According to PBEsol, PbSi2Ge3 [No. 156] has a calculated bandgap of 0.0 eV.

According to LDA, an ε-dititanium nitride(100) slab [No. 136] (9.9 Å thin film) has a work function of 2.7 eV.

According to r2SCAN, a SnSi2Ge3(11-20) slab [No. 156] (slab thickness 6.1 Å, H-passivated) has an E_vac − E_VBM of 4.8 eV.

According to r2SCAN, Cd_{Mg} in MgHfB4 [No. 47] (1 out of 4) has a ΔE_sub of 2.5 eV.

According to r2SCAN, P substituting for Si (next to 1 Ge and 3 Sn) in Si2GeSn [R3m] (1 in 14) (remark: doubtful) has a ΔE_sub of 0.1 eV.

According to PBEsol, neutral Si_{Ge} (next to 2 Ge and 2 Si) in Ge5Si [No. 44] (biaxially strained by -0.75% in the (001) plane, cell of 54 atoms) has a calculated width of the largest electronic gap close to EF of 0.330 eV and a calculated energy separation between the highest filled and lowest empty states of 0.330 eV.

According to HSE06@PBE, a LiBeP(100) slab [No. 129] (5.4 Å thin film) has an electron affinity of 3.4 eV.

According to PBEsol, defect chalcopyrite cadmium gallium selenide has a density of 5.330 g/cm3, a mean nearest-neighbour (NN) spacing of 2.453 Å, a unit-cell parameter a of 5.728 Å, a lattice parameter c of 10.78 Å and a Ga–neighbour distance averaged over the 4 closest atoms of 2.424 Å. Experiment gives it a density of 5.32 g/cm³ (defect chalcopyrite) and a = 5.73 Å (thiogallate type (defect chalcopyrite)).

According to rVV10, a 2D sheet of HfZrSe2Te2 [No. 10] (1 ML) has a work function of 5.1 eV.

According to PBE, a 2D sheet of ordered AlTe0.5Se0.5 (remark: doubtful) has an electron affinity of 3.6 eV.

According to PBEsol, lithium aluminum disulfide [No. 156] has a unit-cell parameter a of 3.764 Å and a lattice parameter c of 6.411 Å.

According to LDA, a 2D sheet of ordered SnS0.5Se0.5 [No. 38] (1 ML) (remark: doubtful) has an E_vac − E_VBM of 4.6 eV.

At the PET-OMAD-S (machine-learned potential) level, a NaPb3(111) slab [No. 221] (16.8 Å thin film) shows a γ_surf of 0.3 J m⁻².

At the vdW-DF-cx level, the (010) surface of CdSb [Pbca] (12.4 Å film) shows a γ_surf of 0.5 J m⁻².

According to PBEsol, TaSb3O8F4 [No. 69] has a mean atomic volume of 15 Å3/atom.

According to PET-MAD-S 1.6 (machine-learned potential), B1 zirconium mononitride has a formation energy from the elements of -2.0 eV/atom. Experiment gives ZrN (Fm-3m) a formation enthalpy of -87 kcal/mol (298 K).